| Compound | Symmetry | Case | Method | Remark | Result |
|---|---|---|---|---|---|
| GaCsP | P21/c, monoclinic | - | r2SCAN+rVV10 | - | bulk modulus 24 GPa |
| spiroffite (Mn2Te3O8) | - | (111)-oriented surface | r2SCAN+rVV10 | - | surface energy γ 0.54 J/m^2 |
| Mn3Si | Fm-3m | (110) surface | r²SCAN | - | work function 4.74 eV |
| Mn5Ge2Si | Cmcm, orthorhombic | - | r²SCAN | - | density 6.90 g/cm³; energy relative to competing phases 4 meV per atom; cohesive energy Ec 3.82 eV per atom; DOS at EF 0.38 per eV per atom |
| RuYO4 | Pc, monoclinic | - | r²SCAN | - | formation energy from the elements -2.24 eV per atom |
| Ga4PbSb2Te | I-42m | - | HSE06+D3 | - | formation energy from the elements -0.10 eV per atom |
| Ca4SiN4 | P21/c, monoclinic | (11-2)-oriented surface | r²SCAN | - | surface energy γ 1.06 J/m^2 |
| Ba2GeSb2 | P21/c, monoclinic | - | HSE06 | - | theoretical minimum vertical gap between the valence and conduction bands 0.92 eV; theoretical electronic band gap Eg with SOC included 0.65 eV |
| W2Y5O12 | C2/m, monoclinic | - | r2SCAN+rVV10 | - | density 6.69 g/cm³; energy relative to competing phases 17 meV per atom; cohesive energy Ec 7.25 eV per atom |
| carbon | Fd-3m, cubic | substitutional indium impurity | the study of a defect (r2SCAN, against HSE06's band edges) | - | defect formation energy for a midgap Fermi level, minimized over the allowed atomic chemical potentials 14.48 eV |
| FeAl3 | P42/mnm | (112) surface, no spin | r2SCAN+rVV10 | may be polar | surface energy γ 2.15 J/m^2 |
| SrH2O | P21/m, monoclinic | - | HSE06 | - | volume 14.3 Å3/atom |
| Sn2Pd9Ta | P4/mmm, tetragonal | - | r²SCAN | - | density 12.09 g/cm³; energy relative to competing phases 3 meV per atom; cohesive energy Ec 4.78 eV per atom; DOS at EF 0.26 per eV per atom |
| ZnCu3N | Pm-3m, cubic | - | r²SCAN | - | net magnetization 0.00 Bohr magnetons per atom |
| cubic double perovskite strontium aluminum niobate | - | start: r²SCAN | GW (G0W0 from r2SCAN) | - | theoretical electronic band gap 5.21 eV |
| Ru3CoBa12O28 | P1, triclinic | - | r²SCAN | - | formation energy from the elements -1.96 eV per atom |